Simulation summary

Formula & System & Theory & Remark & XPS chemical shift of Hf 4f7/2 from the substrate component [eV] & Hf 4f7/2 core-level shift excluding final-state screening, relative to the same line of the substrate [eV] & Final-state relaxation term in BE(Hf 4f7/2) − BE(substrate Hf 4f7/2) [eV] \\
\hline
amorphous HfO2 with 6.7 F per nm² & surface Hf atom (bonded to 5 O and F, and to N of the adsorbate; 3.3 Å below the adsorbate-free surface's top heavy atom) beside intact adsorbed HfCp(NMe2)3, coverage 0.84 per nm² & r²SCAN ΔSCF on r²SCAN+rVV10 geometries & its lab check passed, but had no case like this; one small patch, and a learned potential made the glass; the surface is metastable, as it has a lower form; less sure for a transition metal in a compound & 0.36 & 0.41 & -0.05 \\